Computed values

Task: estimate the r2SCAN on HSE06 geometries result for Zn incorporated on the Al sublattice complexed with Y incorporated on the Al sublattice in corundum (Al2O3) (charge 0, spin 1/2, about C1 symmetry, nucleus: Al with 6 O at 1.84 to 1.98 Å, 1.87 Å from the atom with the most spin) (remark: the isotropic part lacks core polarization).
Answer: isotropic hyperfine parameter a for ²⁷Al -17.5 MHz and ²⁷Al anisotropic hyperfine constant b (A∥ = a + 2b) 0.74 MHz